Computed values

crystal	space group	case	functional	remark	result
reaction Ru(tmm)(CO)2* → Ru(tmm)(CO)* + CO* on Ru(0001)	-	tmm: trimethylenemethane	rev-vdW-DF2	this method missed its lab check; the barrier may be too low, as DFT didn't follow the whole path	activation barrier from the adsorbed reactant 0.41 eV
low-density amorphous InGaZnO4 (5.24 g/cm³)	-	O atom (neighbours Zn at 1.94 Å (which has 4 O), Zn at 1.96 Å (4 O), In at 2.00 Å (4 O); 3.72 Å from the defect) at an O vacancy (charge 0; the missing O was bonded to 1 In, 1 Ga and 1 Zn; nearest metals Zn at 1.7 Å, In at 1.7 Å, Ga at 2.8 Å, In at 3.1 Å and Ga at 3.3 Å)	LAK on r2SCAN geometries	such values missed their lab check; a learned potential made the glass	quadrupole coupling C_Q of ¹⁷O -4.07 MHz; field-gradient asymmetry η 0.77
hydroxyl-terminated α-Al2O3(0001) at a bridging OH coverage of 15.3 nm⁻²	-	O atom (in AlHO; bonded to H and Al) of the adsorbed product of the step (O)2AlMe* + H2O → (O)2Al(OH)* + CH4 (earlier: AlMe3 monomer binds at O-H and loses Me as CH4, then the grafted group loses Me as CH4 to another O-H), surface coverage 0.73 nm⁻²	r2SCAN+rVV10	the product may have lower forms	bond length O-H 0.95 Å; bond length O-Al 1.70 Å; height above the adsorbate-free surface's top heavy atom 2.7 Å
the reaction SiI2CH3* → CH3* + SiI2* on Si-terminated C54-TiSi2(111)	-	-	rev-vdW-DF2	-	C-Si distance in the transition state (breaking bond) 2.30 Å; magnitude of the transition state's imaginary frequency (rigid slab) 225 cm-1; net Bader charge on the adsorbate in the transition state -0.61 e; zero-point correction to the forward barrier -0.04 eV
dried a-SiO2 with strained, exposed Si atoms and 1.4 free OH groups per nm²	-	F atom (bonded to C; one of 3 alike) of intact adsorbed CF3COOH, surface coverage 0.69 nm⁻²	HSE06 ΔSCF on r2SCAN+rVV10 geometries	not checked against measurements; one small patch, and a learned potential made the glass; the surface is metastable, as it has a lower form; at best metastable, as a reacted form is lower	core-level F 1s binding-energy shift (relative to F bonded to C in gaseous CF3COOH) 0.80 eV
gaseous GeH(vinyl)⁻	-	doublet, anion of: hydrido(vinyl)germanium	ωB97X-D3(BJ)	-	Hirshfeld charge on the Ge atom -0.41 e; Hirshfeld charge on the lone H on the central Ge -0.16 e; Hirshfeld charge on the vinyl ligand -0.42 e; Hirshfeld spin population on the Ge atom 0.77; Hirshfeld spin population on the lone H on the central Ge 0.03; Hirshfeld spin population on the vinyl ligand 0.20
wurtzite zinc oxide	-	N at an interstitial site, spin state with total moment 0 μB for defect charge +3 and 1 μB for defect charge +2	HISS	the same atoms are lower as another defect; one charge is never the lowest (negative U); such barriers missed their lab check, and real ones can be far lower	Marcus capture barrier (electron capture at charge +3) 0.09 eV; classical capture barrier from the configuration-coordinate curves (hole capture at charge +2) 0.05 eV; Marcus capture barrier (hole capture at charge +2) 0.05 eV
Si-terminated fluorite-type CoSi2(111) with one Co adatom per surface cell	-	as-cut spacing of 0.77 Å from the top layer to the (Co) layer below, A = 147 Å² per surface cell	r²SCAN	not checked against measurements; a lower electronic state was found but not used	fraction of reflected electrons that keep their in-plane wavevector 0.66; fraction of electrons reflected into another band 0.46
isolated GaN(110) slab of 12 cation planes built from the B1 (Fm-3m) phase	-	before adsorption	r2SCAN+rVV10	this method missed its lab check; it may have no barrier to the lower form; only metastable	change from the bulk in the spacing between cation layers 1 and 2 (counted from the surface, mean of both faces) -2.8 %; change from the bulk in the spacing between cation layers 2 and 3 (counted from the surface, mean of both faces) 23.1 %; change from the bulk in the spacing between cation layers 3 and 4 (counted from the surface, mean of both faces) -10.1 %; change from the bulk in the spacing between cation layers 4 and 5 (counted from the surface, mean of both faces) 5.7 %; change from the bulk in the spacing between cation layers 5 and 6 (counted from the surface, mean of both faces) -3.6 %; change from the bulk in the spacing between cation layers 6 and 7 (counted from the surface, mean of both faces) 2.7 %
C2H6* → C2H5* + H* on the Si-terminated tetragonal MoSi2(112) surface	-	-	harmonic transition-state theory on RPBE//rev-vdW-DF2	the reactant is unbound in this method, so this means little	log10 of the forward rate constant in s⁻¹ (200 °C) -3.4; log10 of the forward rate constant in s⁻¹ (300 °C) -0.9; log10 of the forward rate constant in s⁻¹ (400 °C) 0.9
free-standing monolayer 2H-WTe2	-	-	r2SCAN+rVV10 + spin-orbit coupling	such values missed their lab check	valence band maximum relative to the vacuum level -4.59 eV
stepped H-covered Si(001)-(2×1) with SB steps of the rebonded type	-	reaction SnH4(g) + H* → SnH3* + H2(g) (exchange with a surface group; the two bonds swap partners) at a surface Si atom that is rebonded to a step, cell cross-section 4.73 nm² parallel to the surface	transition-state theory on RPBE//r2SCAN+rVV10	not checked against measurements; a lower path may exist	log10 of the rate of crossing the barrier in s⁻¹ (from the gas at 1 Torr, per free site, 400 °C) -14.1; log10 of the rate of crossing the barrier in s⁻¹ (from the gas at 1 Torr, per free site, 600 °C) -10.0; log10 of the rate of crossing the barrier in s⁻¹ (from the gas at 1 Torr, per free site, 800 °C) -7.4; log10 of the rate of crossing the barrier in s⁻¹ (from the gas at 1 Torr, per free site, 1000 °C) -5.5
2H-molybdenum disulfide	-	Ta–O complex (Ta_Mo–O_S), 2H phase, experimental lattice parameters, -1 charge state, Cs symmetry	RPBE	-	bond length O-Ta (at the defect) 2.076 Å
amorphous In-Ga-Zn oxide (In:Ga:Zn = 1:2:1)	-	Ga atom (bonded to 4 O; 3.49 Å from the defect) at an O vacancy (charge +2; the missing O was bonded to 1 In, 1 Ga and 1 Zn; nearest metals Zn at 2.1 Å, Ga at 2.7 Å, In at 2.9 Å, Zn at 3.4 Å and Ga at 3.5 Å)	HSE06 on r2SCAN geometries	such values missed their lab check; a learned potential made the glass; includes a lasting rearrangement of the glass	quadrupole coupling C_Q of ⁷¹Ga 10.2 MHz
H2SO4-assisted hydrolysis of the Si–N bond in the silicon nitride cluster model Si(NH2)3-NHSiH3 in aqueous solution	-	reactants plus 3 explicit H2O, preformed etchant complex conc. 1 M, associative mechanism	ωB97M-V/C-PCM//B3LYP-D4	this method missed its lab check; in ωB97M-V/SMD it lies below a neighboring minimum, so is no barrier from that side	Gibbs energy of the second transition state relative to the separated reactants (H transfer, 25 °C) -70.2 kJ/mol; Gibbs energy of the fifth transition state relative to the separated reactants (H transfer, 25 °C) -107.0 kJ/mol
Y+Ta co-substituted HfO2 with the tetragonal P42/nmc structure (cation-site fractions: 6.25% Y, 6.25% Ta)	-	cell and ions relaxed to zero stress, single Hf28Y2Ta2O64 SQS cell	LDA	not checked against measurements; the tetragonal cell is distorted, and is tetragonal only on average	shortest edge of the pseudocubic cell 5.014 Å; middle edge of the pseudocubic cell 5.032 Å; longest edge of the pseudocubic cell 5.098 Å
pristine Mo(110) slab	-	band of the up-and-down vibration of H bonded to three Mo (mixed with the in-plane vibration of H bonded to three Mo; one mode per cell) at the reacting site before the step F* + H* → HF (earlier: HF dissociates at a bond to H), cell covering 1.1 square nanometres	rev-vdW-DF2	such values missed their lab check in r2SCAN+rVV10	harmonic wavenumber 1141 cm-1
gaseous CrI	-	name: chromium monoiodide	binary-encounter-Bethe (BEB) theory on Hartree-Fock orbitals with an ωB97M-V threshold	not checked against measurements; its ionization threshold is unsure; Hartree-Fock's electronic state may differ from DFT's	total electron-impact ionization cross section at 50 eV 9.63 Å²; total electron-impact ionization cross section at 70 eV 9.41 Å²; total electron-impact ionization cross section at 100 eV 8.67 Å²; total electron-impact ionization cross section at 200 eV 6.50 Å²; total electron-impact ionization cross section at 500 eV 3.74 Å²; total electron-impact ionization cross section at 1000 eV 2.26 Å²
monoclinic HfO2	P21/c	B on Hf's site	r2SCAN with HSE06 band edges + a polaron self-interaction correction	the host's gap may be too narrow; the carriers probably lie mostly on the host's atoms; this method missed its lab check	transition level above valence band (0/-1) 1.14 eV; transition level below conduction band (0/-1) 4.54 eV
dehydrogenation of CH3OH* to CH3O* by adsorbed N,N'-dimethylacetamidinate to form the adsorbed amidine on Rh(111)	-	HMe-amd: N,N'-dimethylacetamidine, Me-amd: N,N'-dimethylacetamidinate	harmonic transition-state theory on RPBE//rev-vdW-DF2	-	log10 of the forward rate constant in s⁻¹ (200 °C, per site at unit coverages) 4.8; log10 of the forward rate constant in s⁻¹ (300 °C, per site at unit coverages) 5.7; log10 of the forward rate constant in s⁻¹ (400 °C, per site at unit coverages) 6.4; log10 of the backward rate constant in s⁻¹ (300 °C, per site at unit coverages) 11.7
amorphous Si3N4 with 4.3 NH2 and 4.3 NH per nm²	-	reaction N-H* + MoO2Cl2 → N-MoO2Cl* + HCl at a full inhibitor layer of acetylacetone (enol) (bound by Hacac + NH2* → C5H7O2* + NH3; 3.4 per nm²), 1.16 nm² cell, gas at 10 Pa	transition-state theory on r2SCAN+rVV10	not checked against measurements; from a constrained structure, not a true saddle; its edge-sharing tetrahedra may be unusually reactive; one patch of a glass that a learned potential made; the final products' energy is unknown; the slab has a lower form; with estimated vibrations	log10 of the net rate per site in s⁻¹, ignoring competing reactions (250 °C) -28.6; log10 of the net rate per site in s⁻¹, ignoring competing reactions (400 °C) -22.3; log10 of the net rate per site in s⁻¹, ignoring competing reactions (550 °C) -18.2
gaseous Ga(OSiH3)⁻	-	doublet, anion of: (siloxo)gallium	ωB97X-D3(BJ)	more diffuse functions might bind the anion more; the ion is at best metastable	Hirshfeld charge on the Ga atom -0.40 e; Hirshfeld charge on the siloxo ligand -0.59 e; Hirshfeld spin population on the Ga atom 0.88; Hirshfeld spin population on the siloxo ligand 0.12
niobium disilicide	P6422	(11-20) slab, outer planes as cut: NbSi2/Nb2Si2/Si2/NbSi2 at depths of 0.0/1.2/1.3/2.4 Å	r2SCAN+rVV10//rev-vdW-DF2	not checked against measurements	surface energy 2.49 J/m2
Ca-doped rutile TiO2 with 1 Ca replacing Ti and 1 O vacancy per 16 formula units	-	lowest arrangement found, stress-free, space group Fmm2, the ideal rutile cell's axes a ≤ b	GGA-PBEsol	the same calculation in PBEsol on the r2SCAN+rVV10 structure missed its lab check; the rutile cell can't hold a distortion that may lower it	optical permittivity along a 6.40; optical permittivity along b 6.40; optical permittivity along c 7.58